{"compound": "Ca2CoWO6", "space_group": "Fm-3m", "method": "PBEsol", "remark": "doubtful: the cell isn't fully relaxed", "mean density of states in a window of roughly ±0.2 eV centred on E_F [states/eV per atom]": 0.221, "spin polarization P close to the Fermi level [%]": 64.81, "maximum spin magnetic moment on a single atom [μ_B]": 0.969}
{"compound": "Au8In", "space_group": "I4/mmm", "system": "-2.25% uniaxial strain along [110], other dimensions held", "method": "optPBE-vdW", "remark": "doubtful", "mean density of states in a window of roughly ±0.2 eV centred on E_F [states/eV per atom]": 0.319}
{"compound": "Ni2Ge", "space_group": "P63/mmc", "system": "+1.6% uniaxial strain along [11-20]", "method": "LDA", "mean density of states in a window of roughly ±0.2 eV centred on E_F [states/eV per atom]": 0.622}
{"compound": "Cr2PdSe6", "space_group": "P-31m", "system": "at 2 GPa", "method": "vdW-DF2", "mean density of states in a window of roughly ±0.2 eV centred on E_F [states/eV per atom]": 0.455, "spin polarization P close to the Fermi level [%]": 53.10, "maximum spin magnetic moment on a single atom [μ_B]": 2.486}